Ir at the Si position (Ir_Si) in zircon-type HfSiO₄ (1 in 8) was studied in MS-B86bl, where its calculated gap between filled and empty levels equals 0.909 eV.